DFT results

DFT (PBE) gives monoclinic CoCu (space group C2/m, #12) a net magnetic moment of 0.8 μB per atom. DFT (PBE) gives cubic TiAg (space group Pm-3m, #221) a density of states within about 0.2 eV of the Fermi level of 0.884 states/eV per atom, a mean Fermi velocity of 2.894 10⁵ m/s, a spin polarisation near the Fermi level of 5.49 % and a largest spin moment on one atom of 0.645 μB. DFT (PBE) predicts that tetragonal NaLaRu2O6 (space group I-42m, #121) ((001) biaxial strain, ε = -1.6%) has a volume of 12 Å³ per atom. SevenNet-l3i5 (machine-learned potential) predicts that monoclinic Ga5AlN5Sb (space group Cm, #8) has a shear modulus (Hill average) of 25.76 GPa, a Young's modulus (Hill average) of 66.52 GPa, a Poisson's ratio (Hill average) of 0.291, a longitudinal speed of sound in a polycrystal of 4.059 km/s, a transverse speed of sound in a polycrystal of 2.203 km/s and an elastic Debye temperature of 298.1 K. DFT (r2SCAN) gives CoRuNi2Ge4 (space group Pm) a density of states within about 0.2 eV of the Fermi level of 0.371 states/eV per atom. rev-vdW-DF2 gives rhombohedral Ge2Bi2Te5 (space group R3m, #160) ((0001) biaxial strain, ε = +0.5%) a strain normal to the (0001) plane of -0.424 %. DFT-LDA predicts that Rb3Sb (space group Fm-3m) (at 2 GPa) has a mean electron effective mass of 0.14 electron masses. DFT (PBEsol) predicts that orthorhombic YHfC4 (space group Pmmm, #47) (+1% (001) biaxial strain, out-of-plane dimension fixed) has a mean distance to the nearest neighbour of 1.894 Å, a shortest distance from Y to its first shell of neighbours of 2.746 Å and a longest distance from Y to its first shell of neighbours of 2.932 Å.